formula & space group & system & method & remark & result & experiment \\
\hline
RbYCdN$_2$ & P222 & - & MACE-MPA-0 (machine-learned potential) & - & volume 25.1 Å³/atom & - \\
fluorite-type SrCl$_2$ & - & (110) surface plane, slab thickness = 22.0 Å & SevenNet-l3i5+D3(BJ) (machine-learned potential) & - & surface energy 0.39 J/m2 & - \\
Ti$_2$CN & P4/mmm & - & PBE & - & formation energy -1.32 eV/atom & - \\
In2TaVO8 & Amm2 & - & PBE & - & volume 14.8 Å³/atom & - \\
Al4PAsSb2 & P1 & neutral Sb-on-P antisite, 32-atom cell, from the pure elements & r2SCAN & doubtful: it includes the strain energy of another functional's geometry & formation energy 0.72 eV & - \\
GaAl$_4$P$_5$ & Cm & - & PBE0 & - & calculated widest gap near the Fermi level 2.984 eV; calculated gap between filled and empty levels 2.984 eV & - \\
wurtzite CdS & P63mc & (10-10) surface, 10.7 Å film & PBEsol & - & ionization energy 5.93 eV & CdS (P63mc): ionisation energy = 7.21 eV \\
BAlAsBi & R3m & (11-20) surface plane, slab thickness = 7.9 Å & MS2 & - & calculated band gap 0.70 eV & - \\
Ga4PAs2Sb & Cm & (010) surface, 4.1 Å film & PBE & - & surface energy 0.40 J/m2 & - \\
Hf$_2$CN & R-3m & neutral C-on-N antisite, 28-atom supercell & PBEsol & - & density of states within about 0.4 eV of the Fermi level 0.216 states/eV per atom & - \\
Sn$_2$SeTe & R-3m & - & PBEsol & - & formation energy -0.37 eV/atom & - \\
Cd$_2$SeTe & P-4m2 & neutral interstitial Se, biaxially strained by +2% in the (001) plane, cell of 32 atoms & HSE06 & - & calculated widest gap near the Fermi level 1.595 eV; calculated gap between filled and empty levels 1.595 eV & - \\
Hf$_3$ZrS$_5$Se$_3$ & Pm & - & r2SCAN+rVV10 & - & mean electron effective mass 0.51 m_e & - \\
InGaSe2 & P-3m1 & sheet, 4 layers & PBE+D3(BJ) & - & mean distance to the nearest neighbour 2.571 Å; height between the outermost atoms 29.74 Å; mean spacing of the layers 8.169 Å & - \\
Bi$_2$Te$_2$S & R-3m & ultrathin sheet, 1-layer & PET-OMAD-S+D3(BJ) (machine-learned potential) & - & cleavage energy 0.67 J/m2 & - \\
Sc$_2$Se$_2$Te & R3m & ultrathin sheet, 3-layer-thick film & HSE06 & - & calculated band gap 0.84 eV & - \\